Computed values

At the HSE06 level, BaSrCa2Re4O12 (space group P42mc) shows a theoretical band gap Eg of 2.57 eV.
At the r2SCAN+rVV10 level, TcClF3 (space group I4mm) shows a crystallographic density Dx of 3.60 g/cm3, an energy relative to competing phases of 117 meV per atom and a crystal binding energy relative to isolated atoms of 4.06 eV per atom.
At the HSE06+D3 level, Sc2Sn3Sb2S12 (space group C2/m) shows a theoretical band gap Eg of 0.51 eV.
According to r2SCAN+rVV10, CoPtGa2Te6 (space group P2/m) has a formation energy per atom of -0.34 eV per atom.
At the r2SCAN level, Sr2MnOS3 (space group P1) shows a largest atom-resolved magnetic moment of 4.17 Bohr magnetons and an energetic preference for ferromagnetism over the lowest-lying alternative ordering of -144 meV per magnetic atom.
Measurements on WSi2 (I4/mmm) find a bulk modulus of 222 GPa. According to r2SCAN, tetragonal WSi2 (space group I4/mmm) has a compression modulus of 235 GPa.
At the r2SCAN level, Ni3PdP2 (space group P-62m) (remark: the crystal is unstable) shows a negative of the reaction energy (−ΔEr) with solid S of 1.24 eV per S atom.
At the r2SCAN level, V4C3N (space group R-3m) shows a net magnetic moment μ of 0.00 μB/atom.
According to r2SCAN+U, FeAlRh2O6 (space group Cm) has a mean atomic volume of 10.9 Å^3/atom.
According to r2SCAN, VCuSi2 (space group Pmma) has a formation energy per atom of -0.26 eV per atom.
According to r2SCAN+rVV10, NiSi2Sb (space group R-3m) has a crystallographic density Dx of 5.43 g/cm3, an energy relative to competing phases of 59 meV per atom, a crystal binding energy relative to isolated atoms of 4.55 eV per atom and a DOS at EF of 0.20 per eV per atom.
According to r2SCAN+U, LiNi(SO4)F (space group P-1) has a net magnetic moment μ of 0.00 μB/atom.
At the r2SCAN level, PtGe2 (space group Pnnm) shows a net magnetic moment μ of 0.00 μB/atom.
According to r2SCAN, B3NO6 (space group C2) has a formation energy per atom of -1.87 eV per atom.
At the r2SCAN level, Y2Fe3CoSi4 (space group P4/nmm) shows a compression modulus of 132 GPa.
At the r2SCAN+rVV10 level, Yb8CoBi3N3 (space group P4/mmm) shows a crystallographic density Dx of 11.24 g/cm3, an energy relative to competing phases of 97 meV per atom, a crystal binding energy relative to isolated atoms of 4.15 eV per atom and a DOS at EF of 0.93 per eV per atom.